{"formula": "rhombohedral Cs₄Mn₃NiF₁₂", "sg": "R3̄m", "xc": "r2SCAN", "net spin moment [μB/atom]": 0.35}
{"formula": "tetragonal MoZrCN", "sg": "P4/mmm", "case": "in the HfZrCN lattice", "xc": "PBE", "average DOS within approximately ±0.2 eV of the Fermi level [states/eV per atom]": 0.554, "average vF [10⁵ m/s]": 5.274}
{"formula": "monoclinic Ni₃Cu₅", "sg": "P2/m", "case": "under biaxial strain of -0.75% in the (010) plane", "xc": "PBE", "average volume per atom [A^3/atom]": 11.4}
{"formula": "SnSiGe2", "sg": "Cm", "case": "-3% biaxial strain in the (100) plane", "xc": "PBEsol", "computed band gap [eV]": 0.00}
{"formula": "trigonal PbSi₅C₆", "sg": "P3m1", "xc": "GFN1-xTB (tight binding)", "direction-averaged hole mass mh (harmonic mean) [mₑ]": 1.546, "polycrystalline shear modulus in the Voigt-Reuss-Hill approximation [GPa]": 116.4, "modulus of elasticity (Hill average) [GPa]": 288.4, "C11 [GPa]": 356.0, "C12 [GPa]": 112.7}
{"formula": "monoclinic HfZr₅N₆", "sg": "C2/m", "case": "+1.5% [001] uniaxial strain", "xc": "PBE", "average DOS within approximately ±0.4 eV of the Fermi level [states/eV per atom]": 0.325, "total energy per atom referenced to zero strain [meV atom⁻¹]": 3.020, "axial stress under uniaxial loading (tensile positive) [GPa]": 5.554}
{"formula": "wurtzite BAs", "sg": "P6₃mc", "xc": "GW (G₀W₀@PBEsol)", "computed minimum direct band gap [eV]": 2.939, "observed": "BAs (F-43m): smallest direct gap 4.12 eV (298 K, ellipsometry)"}
{"formula": "AlSi2O6", "sg": "C222", "case": "-2% biaxial strain in the (001) plane", "xc": "PBEsol", "lattice constant a [Å]": 4.995, "unit cell dimension b [Å]": 9.010, "c lattice constant [Å]": 5.956, "density [g/cm^3]": 2.220, "⟨dNN⟩ [Å]": 1.623, "minimum first-shell distance around O [Å]": 1.606}
{"formula": "ScAlN2", "sg": "P3m1", "xc": "GW (G₀W₀@PBE)", "computed minimum direct band gap [eV]": 4.399}
{"formula": "orthorhombic TaMo₃C₄", "sg": "Cmmm", "xc": "PET-OMAD-S (machine-learned potential)", "frequency of the lowest Γ-point optical mode (negative values denote imaginary frequencies) [cm^-1]": -182.0}
{"formula": "hexagonal Ga₃V₃N₈", "sg": "P6̄", "case": "+0.8% [112̄0] uniaxial strain", "xc": "PBEsol", "average volume per atom [A^3/atom]": 12.9}
{"formula": "monoclinic RbYAl₈", "sg": "C2/m", "case": "in the KYAl₈ lattice", "xc": "r2SCAN", "average DOS within approximately ±0.2 eV of the Fermi level [states/eV per atom]": 0.226}